Simulation summary

[HSE06 hybrid DFT] Ge dangling bond (backed by two Si and one Ge) with N in place of the Ge near the interface of SiO2 on relaxed Si0.25Ge0.75(001), 1.4 Å into the Si0.25Ge0.75 from interface 1 (remark: one site in one model; one charge is only metastable; this method missed its lab check): transition level above valence band of Si0.25Ge0.75 (+2/+1) = -0.38 eV, transition level above valence band of Si0.25Ge0.75 (+2/0) = -0.96 eV, transition level above valence band of Si0.25Ge0.75 (+1/0) = -1.54 eV, transition level above valence band of Si0.25Ge0.75 (0/-1) = 1.01 eV, transition level above valence band of Si0.25Ge0.75 (0/-2) = 0.99 eV, transition level above valence band of Si0.25Ge0.75 (-1/-2) = 0.97 eV